DFT results

CoV₂ (space group I4/mcm) by r2SCAN meta-GGA -> calculated density 7.182 g/cm3, avg. NN distance rNN 2.401 Å, unit-cell edge length a 5.625 Å, c-axis lattice parameter 4.700 Å, mean V-site bond distance (CN = 15) 2.768 Å